With r2SCAN+U, we obtain for trigonal LaMnSbO6 in P312, #149 (calculated at 300 K) a phonon frequency below which 50% of the heat is carried for a grain size of 100 nm of 83 1/cm and a phonon frequency below which 90% of the heat is carried for a grain size of 100 nm of 280 1/cm.
With DFT (r2SCAN), we obtain for orthorhombic yttrium oxytungstate in P212121, #19 a ν of the strongest IR band of 432 1/cm, an infrared intensity I_IR of the strongest IR-active phonon of 1054 km/mol, an IR intensity summed over all modes of 9973 km/mol and a highest polar LO phonon frequency of 848 1/cm.
Calculations on orthorhombic Lu3BC3 in Cmcm, #63 with DFT (r2SCAN) yield a TCR at room temperature of 0.46 % per K, a volume resistivity at 77 K of 3.9 uOhm cm, a resistivity of a 8 nm nanowire along the most favorable of the three axes at room temperature of 80 uOhm cm, a 300 K current-weighted mean free path of conduction electrons of 13 nm, a τ_Drude (300 K) of 25 fs and an electronic thermal conductivity from the Wiedemann–Franz law at room temperature of 16 W/(m·K).
Calculations on orthorhombic In2MoSbO8 in Cmmm, #65 with r2SCAN+U and HSE06 yield a ν of the strongest IR band of 368 1/cm, an infrared intensity I_IR of the strongest IR-active phonon of 4192 km/mol, an IR intensity summed over all modes of 12863 km/mol and a highest polar LO phonon frequency of 833 1/cm.